* K₃Y₃TiSe₈ (potassium yttrium titanium selenide) (R-3m, rhombohedral): r²SCAN+rVV10 field gradient Vzz (K) -1.82 ×10²¹ V/m², field gradient's asymmetry (K) 0.07, quadrupole coupling size (K) 2.66 MHz, highest NQR line (K) 1.33 MHz, field gradient Vzz (Y) 2.20 ×10²¹ V/m², field gradient's asymmetry (Y) 0.23